Simulation summary

orthorhombic CrVO4 (Cmcm), (112) surface | r2SCAN+U+rVV10 | surface energy γ: 1.21 J m-2
KTl3Se2 (C2/m), (101) surface | r2SCAN | surface energy γ: 0.14 J m-2
wurtsalt ZnZrN₂ (No. 156), (101̄1) slab | r2SCAN (remark: may be polar) | surface energy γ: 1.62 J m-2
Mg2Rh3Zn (Cmmm), (100) surface | r2SCAN | surface energy γ: 1.75 J m-2